Task: estimate the r2SCAN+rVV10 result for CsAlThS4 (P21/m).
Answer: field gradient Vzz (Cs) 5.95 ×10²¹ V/m², field gradient's asymmetry (Cs) 0.40, quadrupole coupling size (Cs) 0.493 MHz, highest NQR line (Cs) 0.104 MHz, field gradient Vzz (Al) -1.34 ×10²¹ V/m² and field gradient's asymmetry (Al) 0.48

Q: What does r2SCAN give for SrCuOSe (P6_3mc)?
A: The field gradient Vzz (Sr) is 9.63 ×10²¹ V/m², the field gradient's asymmetry (Sr) is 0.00, the quadrupole coupling size (Sr) is 71.0 MHz, the highest NQR line (Sr) is 11.8 MHz, the field gradient Vzz (Cu) is -1.78 ×10²¹ V/m² and the field gradient's asymmetry (Cu) is 0.00.

Task: estimate the r2SCAN result for Zn4In2Ga5 (C2/m).
Answer: field gradient Vzz (Zn) 2.35 ×10²¹ V/m², field gradient's asymmetry (Zn) 0.56, quadrupole coupling size (Zn) 6.94 MHz, highest NQR line (Zn) 1.98 MHz, field gradient Vzz (In) -2.11 ×10²¹ V/m² and field gradient's asymmetry (In) 0.61

Q: What does r2SCAN give for BaRh2Zn5 (Immm)?
A: The field gradient Vzz (Ba) is -9.29 ×10²¹ V/m², the field gradient's asymmetry (Ba) is 0.52, the quadrupole coupling size (Ba) is 53.0 MHz, the highest NQR line (Ba) is 27.7 MHz, the field gradient Vzz (Rh) is 1.26 ×10²¹ V/m² and the field gradient's asymmetry (Rh) is 0.45.